Computed values

Crystal & Space group & Method & Result \\
\hline
Cl8 Na2 Sn1 U1 & P2/m, no. 10 & r2SCAN+U & formation energy -1.8 eV per atom \\
C16H12BrNO5S & P-1, no. 2 & r2SCAN with spin–orbit coupling & valence spin splitting 0.00 meV; valence spin splitting coefficient α 0.00 eV Å; conduction spin splitting 0.00 meV; conduction spin splitting coefficient α 0.00 eV Å \\
B1 Ba3 Br3 O3 & P-1, no. 2 & r2SCAN+rVV10 & elastic constant (C44) 11.3 GPa; elastic constant (C55) 16.9 GPa; elastic constant (C66) 12.2 GPa; elastic constant (C14) -4.4 GPa; elastic constant (C15) 6.2 GPa; elastic constant (C16) -1.1 GPa \\
Co1 Ga4 Zn1 & Ibam, no. 72 & r²SCAN & absorption of a small sphere in water (400 to 700 nm) 11 μm²/μm³; absorption of a small sphere in water (700 to 1350 nm) 3.7 μm²/μm³ \\
N6 Nb1 Y3 Zr2 & C2/m, no. 12 & r²SCAN & unscreened plasma energy of free electrons 4.81 eV; least unscreened plasma energy over polarisations 4.38 eV; lowest plasmon 14.11 eV; plasmonic quality −ε1/ε2 at 633 nm 1.9; sunlight absorbed by an opaque piece 37 %; daylight through a 10 nm film 72 % \\
Ga2 Ni9 Te1 & P4/mmm, no. 123 & r²SCAN & calculated band gap with spin-orbit coupling 0.00 eV \\
C12H11Br4NO2 & P21, no. 4 & HSE06 & calculated band gap 5.1 eV \\
Br2 Cs1 S1 & C2, no. 5 & HSE06 & calculated band gap 2.9 eV \\